Computed values

Compound; Symmetry; System; Method; ²⁷Al CQ [MHz]; Voronoi spin population of the atom [electrons]
wurtzite AlN; P63mc, #186; N antisite on the Al site (NAl), charge +3, spin 1/2, about Cs symmetry, nucleus: Al with 4 N at 1.88 to 1.90 Å, 4.6 Å from the atom with the most spin, mean of 2 alike; DD-PBE0 on HSE06 geometries; 2.01; 0.004
alpha-Al2O3; R-3c; C on O's site next to interstitial H, charge 0, spin 1/2, about C1 symmetry, nucleus: Al with 5 O at 1.83 to 2.04 Å and 1 C at 2.08 Å, 2.08 Å from the atom with the most spin; r²SCAN on HSE06 geometries; -4.55; 0.052